{"compound": "amorphous SiO2 with 4.1 OH per nm²", "system": "reaction O-H* + HfCpCl3 → O-Hf(C5H5)Cl2* + HCl (HfCpCl3 = trichloro(cyclopentadienyl)hafnium) at a full inhibitor layer of (dimethylamino)trimethylsilane (bound by SiMe3(NMe2) + H* → SiC3H9* + C2H7N; 2.8 per nm²), less one molecule per cell,, 1.45 nm² cell", "method": "r2SCAN+rVV10", "remark": "one patch of a glass that a learned potential made; the slab has a lower form", "Bader charge of the reacting O atom at the transition state [e]": -1.50, "Bader charge of the reacting H atom at the transition state [e]": 0.48, "Bader charge of the reacting Hf atom at the transition state [e]": 2.41, "Bader charge of the reacting Cl atom at the transition state [e]": -0.50}
{"compound": "aqueous conversion of [Ru(C4H4O6)(H2O)4]⁺ (octahedral, doublet, ligand bound by 1 alcohol O and 1 carboxyl O, protonated at alcohol O and carboxyl O) to [Ru(C4H5O6)(OH)(H2O)4]⁺ (octahedral, doublet, ligand bound by 1 carboxyl O, protonated at alcohol O ×2 and carboxyl O)", "system": "balanced by liquid water; ligand, in any protonation state: L-tartrate", "method": "PBE0-D3(BJ)/SMD//B3LYP-D4 with no outer waters", "remark": "not checked against measurements", "standard Gibbs energy change at 25 °C [kJ/mol]": 17.1}
{"compound": "Al vacancy on Al/Mo-terminated A15 Mo3Al(100)", "system": "without reconstruction, thermodynamically most stable termination", "method": "r2SCAN", "remark": "not checked against measurements; may include the magnetism of the slab's underside; uses lower magnetic states in which it wasn't relaxed; this ideal face wouldn't be stable in equilibrium", "effective formation energy (against the bulk, stoichiometric crystal at 300 °C) [eV]": 2.33}
{"compound": "initially bare RuAl(110), after adsorbing 8.0 F per nm²", "system": "removal of one surface atom as AlF3(g), 1.00 nm² cell", "method": "r2SCAN+rVV10", "remark": "not checked against measurements; a rebuilt layer, which a real surface needn't reach; an upper bound; r2SCAN+rVV10's magnetism here may be an artefact", "removal energy (at the easiest site found, with any ligands taken from the surface) [eV]": 4.22}
{"compound": "vapor-phase oxidative addition (OA) step Ru(CH₂CHCH₂)₂ + SiH₂Cl₂ → RuH(CH₂CHCH₂)₂(SiHCl₂)", "method": "ωB97M-V//ωB97X-D3(BJ)", "remark": "this method missed its lab check on transition metals' reaction enthalpies", "reaction enthalpy at 298 K [kJ/mol]": -184.6, "Gibbs energy of reaction at 100 °C and 1 bar [kJ/mol]": -115.8, "Gibbs energy of reaction at 200 °C and 1 bar [kJ/mol]": -97.0, "Gibbs energy of reaction at 300 °C and 1 bar [kJ/mol]": -78.4, "Gibbs energy of reaction at 400 °C and 1 bar [kJ/mol]": -59.8}
{"compound": "gas-phase dissociation Si(O)HMe → Si(O)H + CH3", "method": "B2GP-PLYP-D3(BJ)//ωB97X-D3(BJ)", "remark": "not checked against measurements", "bond dissociation energy at 0 K [eV]": 3.51}
{"compound": "the gas-phase dissociation Ir(iPr-amd)(CO)2 → Ir(iPr-amd)(CO) + CO", "system": "iPr-amd: N,N'-diisopropylacetamidinato", "method": "ωB97M-V//ωB97X-D3(BJ)", "remark": "not checked against measurements; far from the other functionals", "bond dissociation energy at 0 K [eV]": 2.72}
{"compound": "aqueous cleavage of the Si-O bond of Si(CH2SiH3)(OH)2-OSiH3 (a cluster model of a low-k film or a silane's monolayer) by HF", "system": "3 additional explicit water molecules, 1 M etchant, associative mechanism", "method": "ωB97M-V/SMD//B3LYP-D4", "remark": "this method missed its lab check", "Gibbs energy of the reactant complex relative to the separated reactants (25 °C) [kJ/mol]": 20.8, "Gibbs energy of the first transition state relative to the separated reactants (Si-F forms and 2 H transfers, 25 °C) [kJ/mol]": 61.4, "Gibbs energy of the first intermediate relative to the separated reactants (adduct, 25 °C) [kJ/mol]": 60.5, "Gibbs energy of the second intermediate relative to the separated reactants (adduct, 25 °C) [kJ/mol]": 43.9, "Gibbs energy of the product complex relative to the separated reactants (25 °C) [kJ/mol]": 12.7}
{"compound": "reaction of H₂O with Si(OSiH₃)₃(OP(O)(OH)₂) in aqueous solution to form Si(OH)(OSiH₃)₂(OP(O)(OH)₂) and SiH₃(OH)", "system": "un-ionized molecules at 1 M in pure water, without explicit solvation", "method": "DLPNO-CCSD(T)/CBS//B3LYP-D4 plus ωB97M-V/SMD solvation", "remark": "checked against only a few measurements", "Gibbs energy of reaction at 25 °C [kJ/mol]": 3.5}
{"compound": "thermal ALD of Rh on Rh(111) from [RhCl(PF3)2]2, then AlH3(N(CH3)3)", "system": "doses: 10 Pa for 2 s then 100 Pa for 10 s, with 5 s purges", "method": "a mean-field microkinetic model on optB88-vdW//rev-vdW-DF2 (worse than guessing on published processes)", "remark": "this model missed its lab check; saturation is unsure, as dense layers rebuild the surface; the cycles deposit an excess of the co-reactant's metal, off the film's composition, with solid RhAl favoured; the co-reactant alone keeps depositing its own metal; the outcome rests on a by-product's vapour pressure, which is very unsure", "net Rh growth per cycle (200 °C) [atoms/nm²]": 13}
{"compound": "Y-doped m-ZrO₂ (space group P21/c), 6.25 cat.% Y, with 1.56% compensating and 1.56% uncompensated vacancies on the O sites", "system": "fully relaxed, single Zr₃₀Y₂O₆₂ SQS", "method": "r2SCAN+rVV10", "density [g/cm³]": 5.718, "effective polar phonon frequency [cm-1]": 348}
{"compound": "reaction of H₂SO₄ with Si(OSiH₃)₃–OH (model compound for SiO₂) that cleaves the Si–O linkage in aqueous solution", "system": "3 additional explicit water molecules, 1 M preassociated etchant, associative pathway", "method": "ωB97M-V/C-PCM//B3LYP-D4", "remark": "this method missed its lab check", "Gibbs energy barrier at 25 °C (largest rise from the reactants or any minimum reached first) [kJ/mol]": 66.0, "log10 of the Eyring rate per bond in s⁻¹ (25 °C, 1 mol/L of preassociated etchant)": 1.2}
{"compound": "CCC* → C2* + C* on Co/Si-terminated CoSi(100)", "method": "r2SCAN+rVV10//rev-vdW-DF2", "remark": "not checked against measurements; the surface itself rearranges; the slab's lower magnetic state isn't used", "reaction energy (each species adsorbed separately) [eV]": 0.68}
{"compound": "a-In-Ga-O (cation ratio In:Ga = 1:5)", "system": "O atom (bonded to 3 Ga; 2.45 Å from the defect) at an O vacancy (charge 0; the missing O was bonded to 2 In and 2 Ga; nearest metals In at 2.0 Å, In at 2.0 Å, Ga at 2.1 Å, Ga at 2.5 Å and Ga at 3.1 Å)", "method": "r2SCAN", "remark": "such values missed their lab check; a learned potential made the glass", "quadrupole coupling C_Q of ¹⁷O [MHz]": 6.47, "field-gradient asymmetry η": 0.36}
{"compound": "the aqueous cleavage of the Ge-H bond of Ge(OH)3-H by F⁻", "system": "3 further explicit waters, etchant at 1 mol/L, associative path", "method": "ωB97M-V/C-PCM//B3LYP-D4", "remark": "this method missed its lab check; the change with temperature is unreliable; ωB97M-V's barriers for Ge and SiGe are far above those from measured etch rates", "log10 of the Eyring rate per bond in s⁻¹ (80 °C, 1 mol/L of etchant)": -8.1}
{"compound": "2H-S₂W", "space_group": "P6₃/mmc", "system": "H–H complex (Hᵢ–Hᵢ), 2H polytype, at the measured lattice, charge 0, atom: W with 6 S at 2.38 to 2.41 Å, 4.7 Å from the defect", "method": "r2SCAN", "Bader charge of W (ground state) [e]": 1.36, "change in the Bader charge of W (from the perfect crystal) [e]": 0.00}
{"compound": "hydrogenated amorphous SiCN with 39 atomic percent hydrogen (simulated as Si₃₆N₂₂C₂₈H₅₄)", "system": "reaction Si-CH3 + CH3OH → Si-OCH3 + CH4 of one molecule with one Si-CH3 bond, at one 1.86 Å Si–C bond selected for a low-energy product, attacked Si coordinated by 1 H, 2 N and 1 C, leaving C by 3 H and 1 Si at 105°, 107° and 120° to that bond", "method": "rev-vdW-DF2 on r2SCAN+rVV10 geometries", "remark": "the same calculation in r2SCAN+rVV10 missed its lab check on reaction energies; the glass is a bond-switching model", "reaction energy (from the free gas and the empty glass, with the by-product removed to the gas, negative if favourable) [eV]": -1.46}
{"compound": "dimerized Si₀.₅Ge₀.₅(100)-(2×1) with all dimer atoms singly capped by hydrogen", "system": "etch step (*Ge)(*GeH)(*Si)SiH + H2O(g) → (*Ge)(*GeH)SiH(OH) + *SiH (H2O breaking the Si-Si back bond), Si site with initial bond lengths Si–H 1.49 Å, Si–Si 2.36 Å, Si–Ge 2.40 and 2.45 Å, cleavage of the 2.36 Å bond, 1.22 nm² surface cell", "method": "transition-state theory on RPBE//r2SCAN+rVV10", "remark": "r2SCAN+rVV10 missed its lab check on barriers; one random arrangement of the alloy", "log10 of the rate of crossing the barrier in s⁻¹ (from the gas at 1 Torr, per free site, 25 °C)": -25.5, "log10 of the rate of crossing the barrier in s⁻¹ (from the gas at 1 Torr, per free site, 250 °C)": -13.6, "log10 of the rate of crossing the barrier in s⁻¹ (from the gas at 1 Torr, per free site, 600 °C)": -7.1}
{"compound": "hydroxylated (0001) surface of α-Al₂O₃ (15.3 bridging OH per nm²) after OH-to-Cl exchange of 15.3 per nm²", "system": "reaction OH(surface) + HCl(g) → Cl(surface) + H2O(g), 1.37 nm^2 surface supercell", "method": "(RPA+rSE)@PBEsol//r2SCAN+rVV10", "remark": "not checked against measurements; a rebuilt layer, which a real surface needn't reach", "mean reaction energy (from zero up to this coverage) [eV]": 0.64}
{"compound": "3C-SiC", "space_group": "F-43m", "system": "vacancy of Si, net spin 2 μB at charge 0 and 3 μB at charge -1, in a metastable form at charge 0", "method": "r2SCAN", "remark": "may be a broken-symmetry spin state; such values missed their lab check", "emission width at 0 K (electron capture at charge 0) [eV]": 0.31, "emission width at 0 K (hole capture at charge -1) [eV]": 0.30}
{"compound": "free-standing HfO₂ slab (parent phase: antipolar orthorhombic Pbca, orientation: (011), cation layers: 8)", "system": "3 adsorbed H₂O per face per 72 Å² surface unit cell, indices based on a 10.0 × 5.2 × 5.0 Å unit cell", "method": "r2SCAN on r2SCAN+rVV10 geometries", "remark": "the same calculation in r2SCAN+rVV10 missed its lab check", "surface energy (mean of both faces, relative to the crystal and free H2O at 0 K) [J/m2]": 0.54, "energy change from the bare film (per H2O taken up, negative if favorable) [eV]": -2.077}
{"compound": "N_O defect in a-In-Ga-Zn-O with a cation ratio of In:Ga:Zn = 1:3:2", "system": "site-averaged", "method": "r2SCAN", "remark": "a learned potential made the glass; not checked against measurements, and a related check on crystals missed", "transition level above valence band (+1/-1) [eV]": 0.69}
{"compound": "hydrogen interstitial (H_i) in a-InGaZnO₄ quenched at a rate of 3 K/ps", "method": "HSE06", "remark": "a learned potential made the glass; probably too shallow; leaves out levels buried in the valence band", "standard deviation over sites of the filled Kohn-Sham level of H (charge -1) [eV]": 0.18}
{"compound": "inward diffusion of H at the Al/Ni-terminated NiAl(110) surface", "system": "1.4 H atoms/nm², from its most stable site up to 2.15 Å deep to that 2.15 to 4.3 Å deep", "method": "RPBE on rescaled rev-vdW-DF2 geometries", "remark": "not checked against measurements", "overall barrier (without zero-point energy) [eV]": 0.58}